Computed values

monoclinic Al1 Ba2 Ge1 P1 (P21/m) was studied in HSE, where its theoretical least direct gap equals 0.85 eV and its theoretical band gap with spin-orbit coupling equals 0.59 eV.
monoclinic Ce2 Rb3 Se6 Y1 (C2/m) was studied in HSE, where its theoretical least direct gap equals 3.21 eV.
Within HSE, tetragonal Al3 Cu1 P2 Se2 (P-4m2) is found to have a theoretical least direct gap of 1.91 eV and a theoretical band gap with spin-orbit coupling of 1.90 eV.
monoclinic Ba5 In1 Te6 (C2/m) was studied in HSE, where its theoretical least direct gap equals 0.54 eV and its theoretical band gap with spin-orbit coupling equals 0.46 eV.